First-principles data

CrB-type yttrium monosilicide (Cmcm), (100) facet, 4.3 Å slab by DFT-PBE → avg. NN distance r<sub>NN</sub> 2.658 Å, extent of the slab's atomic coordinates along the surface normal 2.262 Å, closest atom–atom distance 2.438 Å
zirconium(III) nitride (P6<sub>3</sub>/mmc), (10-10) facet, 8.2 Å slab by DFT (LDA) → avg. NN distance r<sub>NN</sub> 2.210 Å, extent of the slab's atomic coordinates along the surface normal 6.830 Å, closest atom–atom distance 2.177 Å
MoOSe (P2<sub>1</sub>3), (001) facet, 5.6 Å slab by DFT-PBEsol (remark: doubtful: the cells may differ in a second way, such as a distortion that only some of them made, so their differences needn't come from the stated change) → avg. NN distance r<sub>NN</sub> 2.107 Å, extent of the slab's atomic coordinates along the surface normal 3.944 Å, closest atom–atom distance 1.846 Å
AlGaZn (R-3m), (0001) facet, 6.9 Å slab by DFT-PBEsol → avg. NN distance r<sub>NN</sub> 2.541 Å, extent of the slab's atomic coordinates along the surface normal 4.781 Å, closest atom–atom distance 2.500 Å
YN, (001) film, about 15 Å thick, with La for the outermost Y by DFT-PBEsol → avg. NN distance r<sub>NN</sub> 2.384 Å, thickness t measured between outermost atomic centres 12.42 Å, substituent–host nearest-neighbor distance in the film 2.443 Å
HfNi, (001) surface slab, thickness ≈ 10 Å, Ti substituted for the outermost Hf by DFT-PBE → avg. NN distance r<sub>NN</sub> 2.518 Å, thickness t measured between outermost atomic centres 7.939 Å, substituent–host nearest-neighbor distance in the film 2.417 Å
tin ditelluride (Pa-3), (001) facet, 14.9 Å slab by DFT-PBEsol → avg. NN distance r<sub>NN</sub> 2.826 Å, extent of the slab's atomic coordinates along the surface normal 12.54 Å, closest atom–atom distance 2.752 Å
CdO (Fm-3m), (001) surface, 9.4 Å film by DFT-PBEsol → avg. NN distance r<sub>NN</sub> 2.344 Å, extent of the slab's atomic coordinates along the surface normal 7.062 Å, closest atom–atom distance 2.337 Å
WVO4 (Cmmm), (010) surface, 13.5 Å film by DFT (LDA) → avg. NN distance r<sub>NN</sub> 1.896 Å, extent of the slab's atomic coordinates along the surface normal 13.19 Å, closest atom–atom distance 1.753 Å
AgCuAl2 (Imm2), (100) surface, 4.4 Å film by DFT-PBE → avg. NN distance r<sub>NN</sub> 2.554 Å, extent of the slab's atomic coordinates along the surface normal 2.932 Å, closest atom–atom distance 2.432 Å
rock salt NaCl (Fm-3m), (110) facet, 10.0 Å slab by DFT-PBE → avg. NN distance r<sub>NN</sub> 2.769 Å, extent of the slab's atomic coordinates along the surface normal 8.052 Å, closest atom–atom distance 2.717 Å
titanium monosilicide (Cmmm), (100) facet, 16.3 Å slab by DFT-PBEsol → avg. NN distance r<sub>NN</sub> 2.611 Å, extent of the slab's atomic coordinates along the surface normal 14.53 Å, closest atom–atom distance 2.589 Å
InN<sub>6</sub>Sc<sub>2</sub>Y<sub>3</sub>, (010) surface slab, thickness ≈ 7 Å, indexed as {110} in the underlying tetragonal cell, La substituted for the outermost Y by DFT-PBE → avg. NN distance r<sub>NN</sub> 2.306 Å, thickness t measured between outermost atomic centres 5.621 Å, substituent–host nearest-neighbor distance in the film 2.409 Å
trigonal Te (P3221), (0001) surface, 9.9 Å film by DFT-PBE → avg. NN distance r<sub>NN</sub> 2.817 Å, extent of the slab's atomic coordinates along the surface normal 7.129 Å, closest atom–atom distance 2.733 Å
NiRu, (100) surface slab, ~8 Å thick ({111} of the parent cubic lattice), outermost Ni replaced by Co by DFT (LDA) → avg. NN distance r<sub>NN</sub> 2.495 Å, thickness t measured between outermost atomic centres 6.192 Å, substituent–host nearest-neighbor distance in the film 2.487 Å
AlGaSb<sub>2</sub> (R3m), (11-20) facet, 13.0 Å slab by DFT-PBEsol → avg. NN distance r<sub>NN</sub> 2.647 Å, extent of the slab's atomic coordinates along the surface normal 11.49 Å, closest atom–atom distance 2.626 Å
wurtzite zinc monosulfide, (10-10) facet, 6.6 Å slab by DFT-PBEsol → avg. NN distance r<sub>NN</sub> 2.243 Å, extent of the slab's atomic coordinates along the surface normal 4.746 Å, closest atom–atom distance 2.205 Å
HfSi<sub>4</sub>Ti (C2/m), (001) facet, 19.2 Å slab by DFT-PBEsol → avg. NN distance r<sub>NN</sub> 2.498 Å, extent of the slab's atomic coordinates along the surface normal 18.15 Å, closest atom–atom distance 2.351 Å
1T-stannic sulfide, freestanding sheet, 3-layer slab by PBE+D3(BJ) → avg. NN distance r<sub>NN</sub> 2.580 Å, thickness t measured between outermost atomic centres 14.62 Å, average interlayer distance d 5.829 Å
C<sub>4</sub>CoSc<sub>3</sub> (Immm), (010) facet, 4.3 Å slab by DFT-PBEsol → avg. NN distance r<sub>NN</sub> 1.769 Å, extent of the slab's atomic coordinates along the surface normal 3.333 Å, closest atom–atom distance 1.347 Å
AuPtTi<sub>2</sub> (P4/mmm), (110) facet, 6.0 Å slab by DFT-PBEsol → avg. NN distance r<sub>NN</sub> 2.687 Å, extent of the slab's atomic coordinates along the surface normal 4.005 Å, closest atom–atom distance 2.630 Å
Mo<sub>2</sub>NbW<sub>2</sub> (Fmmm), (010) facet, 9.0 Å slab by DFT-PBEsol → avg. NN distance r<sub>NN</sub> 2.679 Å, extent of the slab's atomic coordinates along the surface normal 6.783 Å, closest atom–atom distance 2.639 Å
Co (Fm-3m), (001) surface, 19.0 Å film by DFT-PBEsol → avg. NN distance r<sub>NN</sub> 2.441 Å, extent of the slab's atomic coordinates along the surface normal 17.31 Å, closest atom–atom distance 2.415 Å
magnesium germanium nitride (R-3m), (11-20) facet, 5.9 Å slab by DFT-PBEsol → avg. NN distance r<sub>NN</sub> 1.946 Å, extent of the slab's atomic coordinates along the surface normal 4.696 Å, closest atom–atom distance 1.883 Å
MoSi2-type PdTi<sub>2</sub>, (110) facet, 11.0 Å slab by DFT-PBE → avg. NN distance r<sub>NN</sub> 2.699 Å, extent of the slab's atomic coordinates along the surface normal 8.804 Å, closest atom–atom distance 2.670 Å
D019 WIr3 (P63/mmc), (0001) surface, 6.6 Å film by DFT-r2SCAN → avg. NN distance r<sub>NN</sub> 2.649 Å, extent of the slab's atomic coordinates along the surface normal 4.314 Å, closest atom–atom distance 2.647 Å
B2 AlSc (Pm-3m), (110) facet, 16.6 Å slab by DFT-PBEsol → avg. NN distance r<sub>NN</sub> 2.889 Å, extent of the slab's atomic coordinates along the surface normal 14.54 Å, closest atom–atom distance 2.857 Å
AsIn<sub>5</sub>N<sub>4</sub> (Imm2), (100) facet, 3.7 Å slab by DFT-PBE → avg. NN distance r<sub>NN</sub> 2.140 Å, extent of the slab's atomic coordinates along the surface normal 4.640 Å, closest atom–atom distance 2.084 Å
In<sub>2</sub>N<sub>5</sub>Sc<sub>3</sub> (C2/m), (100) facet, 9.2 Å slab by DFT-PBEsol → avg. NN distance r<sub>NN</sub> 2.152 Å, extent of the slab's atomic coordinates along the surface normal 8.088 Å, closest atom–atom distance 2.000 Å
AsGa<sub>2</sub>N (R3m), (11-20) facet, 3.6 Å slab by DFT-PBEsol → avg. NN distance r<sub>NN</sub> 1.990 Å, extent of the slab's atomic coordinates along the surface normal 2.843 Å, closest atom–atom distance 1.852 Å
PdPtSi (I-4m2), (100) facet, 4.1 Å slab by DFT-PBE → avg. NN distance r<sub>NN</sub> 2.420 Å, extent of the slab's atomic coordinates along the surface normal 2.178 Å, closest atom–atom distance 2.399 Å
Mo<sub>2</sub>S<sub>5</sub>SeTa (Cm), freestanding sheet, 2-layer slab by PBE+D3(BJ) → avg. NN distance r<sub>NN</sub> 2.425 Å, thickness t measured between outermost atomic centres 9.270 Å, average interlayer distance d 5.963 Å